Calculated properties

Crystal; Space group; System; Theory; Result
ZrNbNi2; Pm; -1.2% uniaxial strain along [010]; PBEsol; "electronic density of states near the Fermi level (within about 0.2 eV) 1.101 states/eV per atom; avg. Fermi velocity vF 1.932 10⁵ m/s; elastic strain energy 0.886 meV/atom; uniaxial stress (tension positive) -1.424 GPa"
Pb2NbSnO6; I4/m; same cell size and shape as Ba2NbSnO6; PBEsol; electronic density of states near the Fermi level (within about 0.2 eV) 0.165 states/eV per atom
TaAl2; Fm-3m; same cell size and shape as MoAl2; AM05; "electronic density of states near the Fermi level (within about 0.2 eV) 0.959 states/eV per atom; avg. Fermi velocity vF 4.219 10⁵ m/s"
PtNi3In4; R3; -; WC; electronic density of states near the Fermi level (within about 0.2 eV) 0.419 states/eV per atom
TiB2; P6/mmm; same cell size and shape as HfB2; PBE; "electronic density of states near the Fermi level (within about 0.2 eV) 0.155 states/eV per atom; avg. Fermi velocity vF 4.266 10⁵ m/s; polarization-averaged intraband plasma energy 3.355 eV; basal-plane Drude plasma energy ħω_p 3.400 eV; Drude ħω_p (c-axis component) 3.262 eV; direction-averaged ρλ 24.73 10⁻¹⁶ Ω m²"
Hf3Zr2N5; R-3m; -; PBE; electronic density of states near the Fermi level (within about 0.2 eV) 0.332 states/eV per atom
NaAs; P4/mmm; -; PBEsol; "electronic density of states near the Fermi level (within about 0.2 eV) 0.294 states/eV per atom; avg. Fermi velocity vF 11.08 10⁵ m/s"
SrGa2; P6/mmm; -; PBEsol; "electronic density of states near the Fermi level (within about 0.2 eV) 0.447 states/eV per atom; avg. Fermi velocity vF 5.551 10⁵ m/s"